First-principles data

compound & space group & functional & remark & result & experiment \\
\hline
rhombohedral PbTa₂V₂O₁₁ & R3̄m & r2SCAN meta-GGA & has imaginary modes & ion-clamped dielectric constant 4.50; RI 2.12; birefringence Δn 0.094; below-bandgap Fresnel reflectance 0.129; clamped-ion polarisability 31.0 Å³ per formula unit; maximum polar-mode LO frequency ωLO 1055 cm-1 & - \\
trigonal K₂Pt(CN)₆ (potassium hexacyanoplatinate(IV)) & P3̄1m & r2SCAN meta-GGA & - & ion-clamped dielectric constant 2.22; ionic contribution to the dielectric constant 1.10; RI 1.49; birefringence Δn 0.016; below-bandgap Fresnel reflectance 0.039; clamped-ion polarisability 22.0 Å³ per formula unit & K2Pt(CN)6 (phase not stated): refractive index = 1.491 (single crystal, least principal value) \\
La2Bi2Ti3O12 & Fmm2 & HSE06 hybrid DFT & - & ion-clamped dielectric constant 5.28; RI 2.30; birefringence Δn 0.038; below-bandgap Fresnel reflectance 0.155; clamped-ion polarisability 34.3 Å³ per formula unit & - \\
SrCa2S3 & Immm & HSE06 hybrid DFT & - & ion-clamped dielectric constant 4.36; RI 2.09; birefringence Δn 0.001; below-bandgap Fresnel reflectance 0.124; clamped-ion polarisability 18.6 Å³ per formula unit & - \\